PBE0-D3(BJ)//ωB97X-D3(BJ) predicts that gaseous Ta(NtBu)H (name: (tert-butylimido)hydridotantalum) (remark: not checked against measurements; a ground state's spin is unsure; lacks the spin-orbit correction) has an IE_v of 6.58 eV, an IP_ad of 6.48 eV, a vertical electron affinity (VEA) of 0.81 eV and an electron affinity E(optimized neutral) − E(optimized anion) of 0.87 eV.
B2GP-PLYP-D3(BJ)//ωB97X-D3(BJ) gives gaseous Y(OMe)2 (name: dimethoxoyttrium) (remark: not checked against measurements) an IE_v of 5.53 eV, an IP_ad of 5.47 eV, a vertical electron affinity (VEA) of 0.69 eV, an electron affinity E(optimized neutral) − E(optimized anion) of 0.75 eV and a negative-ion vertical detachment energy of 0.76 eV.
ωB97M-V//ωB97X-D3(BJ) predicts that gaseous GeCl2(thf) (name: dichloro(tetrahydrofuran)germanium) (remark: not checked against measurements) has an IE_v of 9.18 eV, an IP_ad of 8.46 eV, an electron affinity (adiabatic, anion in loosely held pieces) of 0.95 eV and a VDE of the anionic complex of weakly interacting fragments of 1.89 eV.
PBE0-D3(BJ)//ωB97X-D3(BJ) predicts that gaseous SnH(OH)2 (name: hydridodihydroxotin) (remark: not checked against measurements) has an IE_v of 8.61 eV, an IP_ad of 7.67 eV, a vertical electron affinity (VEA) of 1.60 eV, an electron affinity E(optimized neutral) − E(optimized anion) of 2.28 eV and a negative-ion vertical detachment energy of 3.02 eV.
CCSD(T)//ωB97X-D3(BJ) gives gaseous MnI(CO) (name: carbonyliodomanganese) (remark: not checked against measurements; spin-contaminated) an IE_v of 7.27 eV, an IP_ad of 6.85 eV and an electron affinity E(optimized neutral) − E(optimized anion) of 1.40 eV.
CCSD(T)//ωB97X-D3(BJ) gives gaseous Ge(O)Me (name: methyloxogermanium) (remark: not checked against measurements) an IE_v of 8.94 eV, an IP_ad of 7.97 eV, a vertical electron affinity (VEA) of 1.88 eV, an electron affinity E(optimized neutral) − E(optimized anion) of 2.13 eV and a negative-ion vertical detachment energy of 2.23 eV.
CCSD(T)//ωB97X-D3(BJ) gives gaseous Bi(OH)3 (name: trihydroxobismuth) (remark: not checked against measurements) an IE_v of 10.57 eV, an IP_ad of 10.08 eV, an electron affinity E(optimized neutral) − E(optimized anion) of 0.59 eV and a negative-ion vertical detachment energy of 2.18 eV.
B2GP-PLYP-D3(BJ)//ωB97X-D3(BJ) gives gaseous GeMe(NH2)3 (name: triamino(methyl)germane) (remark: not checked against measurements) an IE_v of 8.99 eV and an IP_ad of 8.32 eV.
PBE0-D3(BJ)//ωB97X-D3(BJ) gives gaseous Ir(C5Me5)(CO) (name: carbonyl(pentamethylcyclopentadienyl)iridium) (remark: not checked against measurements; a ground state's spin is unsure) an IE_v of 6.30 eV, an IP_ad of 6.12 eV, a vertical electron affinity (VEA) of 1.01 eV and an electron affinity E(optimized neutral) − E(optimized anion) of 1.29 eV.
ωB97M-V//ωB97X-D3(BJ) gives gaseous Ga(allyl)Me2 (name: (allyl)dimethylgallium) (remark: not checked against measurements) an IE_v of 8.41 eV, an IP_ad of 7.53 eV, an electron affinity E(optimized neutral) − E(optimized anion) of 0.06 eV and a negative-ion vertical detachment energy of 0.82 eV.
PBE0-D3(BJ)//ωB97X-D3(BJ) gives gaseous MeN=CH2 (name: N-methylmethanimine) an IE_v of 9.75 eV and an IP_ad of 8.82 eV.
ωB97M-V//ωB97X-D3(BJ) predicts that gaseous SiH2Cl (name: chlorosilyl radical) (remark: not checked against measurements) has an IE_v of 8.71 eV, a vertical electron affinity (VEA) of 1.18 eV and a negative-ion vertical detachment energy of 2.54 eV.